{"formula": "cubic CdTe (cadmium telluride)", "sg": "F4̄3m, No. 216", "case": "S_Te at the Te core of the 30° Shockley partial dislocation, b = 1/6⟨112⟩, ξ ∥ ⟨110⟩, slip plane (111), lowest-energy core configuration found, one defect every 18.5 Å along the line", "xc": "r2SCAN", "nearest-neighbor distance of S in bulk, q = 0 [angstrom]": 2.60, "Löwdin partial charge of S in the bulk for the 0 charge state [e]": -1.10, "relaxation volume Ω_rel in the bulk for charge state 0 [Å3]": -22.9}
{"formula": "SiC", "sg": "F-43m", "case": "S on C's site at the C core of the 30° Shockley partial, Burgers vector 1/6⟨112⟩, line along ⟨110⟩, glide plane (111), core structure: glide set, with its core atoms paired along the line, one defect per 12.3 Å of line", "xc": "r2SCAN", "nearest-neighbor distance of S in bulk, q = +2 [angstrom]": 2.18, "Löwdin partial charge of S in the bulk for the +2 charge state [e]": 0.02}